a-In–Ga–Zn–O with cation ratio In:Ga:Zn = 10:1:1, O atom (bonded to 4 In; 3.34 Å from the defect) at an O vacancy holding one H (charge -1; as H on metal; the missing O was bonded to 3 In and 1 Zn; nearest metals In at 2.1 Å, In at 2.1 Å, Zn at 2.2 Å, In at 2.6 Å and Zn at 3.7 Å) / DFT-r2SCAN (remark: such values missed their lab check; a learned potential made the glass; it may ionize in a larger cell; metals trap two of the electrons, and in HSE06 such forms are almost never as stable as charge +1; the sign means little, as η is near 1) / ¹⁷O C_Q -2.54 MHz / EFG tensor asymmetry 0.99
the aqueous oxidation of the Ge-H bond of Ge(SiH3)2F-H (a cluster model of SiGe) by H2O2, 3 further explicit waters, etchant at 1 mol/L, an alternative to the lowest path found, one-step oxidation / LC-ωPBE-D3(BJ)/SMD//B3LYP-D4 (remark: this method missed its lab check; ωB97M-V's barriers for Ge and SiGe are far above those from measured etch rates) / ΔG‡(25 °C, largest rise from reactants or any earlier minimum) 168.2 kJ mol⁻¹
amorphous gallium-zinc oxide (1:1 Ga:Zn), Zn atom (with a share of the trapped electrons; neighbours O at 1.85 and 2.19 Å; nearest metal Ga at 2.41 Å; 3.82 Å from the defect) at interstitial H (charge -1; as a hydroxyl; nearest metals Zn at 2.4 Å, Ga at 2.5 Å, Ga at 2.6 Å, Zn at 2.7 Å and Ga at 3.0 Å) / r²SCAN ΔSCF (remark: not checked against measurements; a learned potential made the glass; metals trap two of the electrons; includes a lasting rearrangement of the glass; without the cell's charged background, about 0.2 eV higher per unit of positive charge) / Zn 2p BE shift vs. mean Zn BE of the defect-free film 0.22 eV
bare α-quartz SiO2(0001), closed by siloxane bridges, etch step (*O)3SiF + HF(g) + NH3(g) → (*O)2SiF2 + *OH + NH3(g) (HF breaking the Si-O back bond, with NH3 as the proton's relay; once the site has reacted with 1 HF), 1.44 nm² cell / r²SCAN+rVV10 (remark: one edge is a state of the slab's back) / vacuum-aligned HOMO level of the starting slab -8.63 eV / lowest unoccupied level of the slab relative to the vacuum level before reaction -2.39 eV / highest occupied energy level of the slab relative to vacuum after the reaction step and removal of any gaseous product -8.38 eV / vacuum-referenced energy of the slab's lowest unoccupied state after reaction and desorption of any volatile product -2.44 eV
amorphous indium-gallium oxide (1:2 In:Ga), O atom (bonded to 2 In and 2 Ga; 3.02 Å from the defect) at interstitial H (charge -1; as H on metal; nearest metals In at 1.9 Å, In at 2.0 Å, Ga at 3.2 Å, Ga at 3.2 Å and In at 3.5 Å) / LAK on r²SCAN geometries (remark: such values missed their lab check; a learned potential made the glass; usually not the lowest form at this charge; includes a lasting rearrangement of the glass) / ¹⁷O C_Q 2.19 MHz
hydrogenated amorphous silicon carbide (a-SiC:H, 42 at.% H, Si<sub>40</sub>C<sub>44</sub>H<sub>60</sub> cell), reaction Si-H + CH3OH → Si-OCH3 + H2 of one molecule with one Si-H bond, at one 1.5 Å bond picked for a low transition state and for a low product, with the attacked Si bonded to 1 H and 3 C, and the leaving H to 1 Si / r²SCAN+rVV10 (remark: this method missed its lab check on reaction energies; the glass is a bond-switching model) / reaction Gibbs energy including by-product desorption to the gas phase at 25 °C and 1 bar of each gas -1.03 eV / reaction Gibbs energy including by-product desorption to the gas phase at 400 °C and 1 bar of each gas -0.84 eV / reaction Gibbs energy including by-product desorption to the gas phase at 900 °C and 1 bar of each gas -0.64 eV
the gas-phase protolysis Pt(CH3)2(CO)2 + CH3OH → Pt(CH3O)(CH3)(CO)2 + CH4 / CCSD(T)//ωB97X-D3(BJ) (remark: the same calculation in ωB97M-V missed its lab check on activation energies; its basis overbinds saddles with such heavy atoms, so the barrier is probably too low) / enthalpy barrier at 298 K with respect to the free reactants on the singlet potential energy surface 163.2 kJ mol⁻¹
ordered Hf<sub>0.5</sub>Zr<sub>0.5</sub>O<sub>2</sub> (Pc, no. 7), Al<sub>Hf</sub>-N<sub>O</sub> pair, polar orthorhombic phase, Hf and Zr in alternate (001) planes, charge +3, spin 1/2, on the O site with 2 Hf and 1 Zr at a mean 2.11 Å, about C1 symmetry, nucleus: Zr with 7 O at 2.05 to 2.32 Å, 3.11 Å from the atom with the most spin / DFT-HSE06 (remark: the isotropic part is numerically unsure by about 3 MHz; the isotropic part lacks core polarization) / ⁹¹Zr principal hyperfine coupling constant of smallest magnitude -10.5 MHz / ⁹¹Zr principal hyperfine coupling constant of intermediate magnitude -10.7 MHz / ⁹¹Zr principal hyperfine coupling constant of largest magnitude -20.0 MHz
the reaction Ni(CH2CHCH2)* → Ni(CH2CHCH)* + H* on Al-terminated NiAl(100) / optB88-vdW//rev-vdW-DF2 (remark: the same calculation in rev-vdW-DF2 missed its lab check) / E<sub>a</sub> from the adsorbed reactant 0.84 eV
IrO<sub>2</sub> (P4<sub>2</sub>/mnm, no. 136), Ga<sub>O</sub> center / PBEsol on r²SCAN geometries (remark: not checked against measurements) / defect formation energy of dissolved Ga, chemical potentials set by bulk Ga and O<sub>2</sub> 4.44 eV
Au (Fm-3m, no. 225), B<sub>i</sub> center, lowest-energy site, B coordinated by 6 Au, B from B<sub>2</sub>H<sub>6</sub> with H<sub>2</sub> released / RPBE on rescaled r²SCAN geometries (remark: the same calculation in r2SCAN missed its lab check on heats of solution) / solution energy without ZPE correction 1.90 eV / dissolution energy with r2SCAN zero-point correction 1.56 eV
hydroxylated (0001) surface of α-Al<sub>2</sub>O<sub>3</sub> at a bridging OH coverage of 15.3 nm⁻², band of the bend of OH bonded to two Al (mixed with the symmetric Mo-O stretch of O bonded to two Al and Mo; the 3rd highest in wavenumber of 3 such; 2 modes per cell) at the reacting site after the step O-H* + (O)2MoF4* → (O)3MoF3* + HF (earlier: MoF6 binds at O-H and loses F as HF, then the grafted group loses F as HF to another O-H), cell covering 1.4 square nanometres / rev-vdW-DF2 (remark: not checked against measurements; the product may have lower forms) / infrared band strength per cell for out-of-plane polarisation 66 km/mol
a-In–Ga–Zn–O with cation ratio In:Ga:Zn = 2:1:1, O atom (bonded to 1 In, 1 Ga and 1 Zn at 1.81 to 2.05 Å), non-defective cell, melt-quench realization 8 / HSE06 on r²SCAN geometries (remark: such values missed their lab check; a learned potential made the glass) / ¹⁷O C_Q 4.69 MHz
zinc-blende SiGe (F-43m), Nb on Si's site, an ordered alloy, charge -1, spin 1, about Td symmetry, nucleus: Nb with 4 Ge at 2.53 Å, part of the defect and with the most spin / DFT-HSE06 (remark: transition-metal guests' couplings missed their lab check; much of the isotropic part may be the PAW potential's error; the PAW potential put a test molecule's isotropic part far off; the orbital term is left out, and may be large) / isotropic part of the ⁹³Nb hyperfine tensor -47.8 MHz
(0001) surface of β-Si<sub>3</sub>N<sub>4</sub> bearing 6.0 OH and 6.0 NH per nm², one impact of a neutral 50 eV Ar atom, incidence along the normal, b = 0.96 Å to O at height 1.2 Å above the top and b = 1.84 Å to H at height 1.1 Å above the top, aimed 0.1 Å from the highest Si atom, slab at 0 K / r²SCAN molecular dynamics (remark: one trajectory, not a mean) / kinetic energy of the remaining atoms at the end of the simulation (254 fs) 8.59 eV / final ΔE<sub>pot</sub> (t = 254 fs) 14.59 eV / energy dissipated by the damping representing the surrounding solid by the end of the 254 fs run 21.59 eV
4H-SiC(0001), with one H on each top Si atom, after replacing 9.2 H per nm² by I, removal of one surface atom as SiI4(g), 0.98 nm² cell / r²SCAN+rVV10 (remark: not checked against measurements; a rebuilt layer, which a real surface needn't reach; an upper bound; on the hexagonally stacked one of this polytype's two terraces) / E<sub>rem</sub>, lowest value among the sites found, any ligands sourced from the surface 0.98 eV
m-ZrO<sub>2</sub>(-111) surface, modified from bare by replacing O with 2 F (10.5 nm⁻²), recoil ejection of ZrF from the surface, outward normal kick, whole ZrF moiety with shared ligands, anchored by 3 Zr-O, 4 Zr-F and 1 F-Zr bonds, Zr 4.33 Å below the highest atom, 1.33 nm² cell, 0 K / DFT-r2SCAN / average Zr-O bond length to the surface before the kick 2.10 angstrom / average Zr-F bond length to the surface before the kick 2.21 angstrom / r(F–Zr) of the bond to the substrate prior to the kick 2.09 angstrom / Zr-F bond distance internal to the group, pre-kick 2.09 angstrom / group Bader charge q<sub>Bader</sub> before recoil 2.01 e / Bader charge on the kicked Zr atom before the kick 2.75 e
Rh(100) surface carrying 3.5 adsorbed nitrogen atoms per nm², with no termination before adsorption, reaction N(g) → N(surface), simulation cell with a 1.15 nm² cross-section parallel to the surface / rev-vdW-DF2//r²SCAN+rVV10 (remark: r2SCAN+rVV10 missed its lab check) / average reaction energy from zero to this coverage -5.75 eV
F at a subsurface interstitial site of the Si-terminated C49-TiSi<sub>2</sub>(021) surface, axes a < c < b, the most weakly bound atom of an adsorbed layer of 9.8 F atoms/nm² (8 per cell), with the others left on the surface, most stable site up to 2.37 Å deep / rev-vdW-DF2 (remark: the real surface would probably be partly covered by its own adatoms; a host atom moved far off its site; metastable, as a structure with a displaced host atom lies lower) / signed vertical distance of F above the clean slab's top atoms -1.13 angstrom / shortest F–Si distance 2.02 angstrom / shortest F–Ti distance 2.03 angstrom / d(F–F) to the nearest other atom of the adlayer 2.48 angstrom / AIM atomic charge q_F -0.86 e
gaseous SeH(NEt2), name: (diethylamido)hydridoselenium / ωB97M-V//ωB97X-D3(BJ) / N 2p character of the vertically ionized orbital 68 % / H 1s character of the vertically ionized orbital 21 % / C 2p character of the vertically ionized orbital 5 % / root-mean-square radius of the orbital emptied on vertical ionisation 1.5 angstrom
the gas-phase ion-pair formation e⁻ + SeH(hmds) → SeH⁻ + hmds⁺ (rearranged) + e⁻, hmds: bis(trimethylsilyl)amido / r²SCAN-D4//ωB97X-D3(BJ) (remark: not checked against measurements) / thermodynamic energy threshold E<sub>thr</sub> at 0 K 6.00 eV
diffusion of the pair of substitutional As and a vacancy on Si sites along the Σ5 (001) twist grain boundary in diamond-cubic Si, charge state 0 / DD-PBE0 (remark: not checked against measurements) / segregation energy with respect to the identical defect in bulk silicon (negative = favourable) -1.98 eV
ordered In<sub>0.5</sub>Al<sub>0.5</sub>P (P-4m2, no. 115), K<sub>In</sub> center, optimal growth conditions for doping, K at -0.84 eV and In at -0.37 eV on a chemical-potential scale where the pure elements are 0 / r²SCAN with HSE06 band edges (remark: not checked against measurements) / energy of formation for net charge +1 with the electron chemical potential at the VBM 3.48 eV / energy of formation for net charge 0 with the electron chemical potential at the VBM 3.99 eV / energy of formation for net charge -1 with the electron chemical potential at the VBM 4.73 eV / energy of formation for net charge -2 with the electron chemical potential at the VBM 5.99 eV / E<sub>form</sub> (E<sub>F</sub> at midgap) 3.59 eV
reaction Ti(CH3)2(Cp)* → Ti(CH3)2* + (Cp)* on N/Ti-terminated TiN(100) / harmonic transition-state theory on r²SCAN+rVV10//rev-vdW-DF2 (remark: the same calculation in rev-vdW-DF2 missed its lab check on barriers; the saddle has no imaginary mode on a rigid slab) / log10 of the forward rate constant in s⁻¹ at 200 °C -3.8 / log10 of the forward rate constant in s⁻¹ at 300 °C -0.6 / log10 of the forward rate constant in s⁻¹ at 400 °C 1.6 / log10 of the reverse reaction rate per site in s⁻¹ at unit coverages and 300 °C 7.6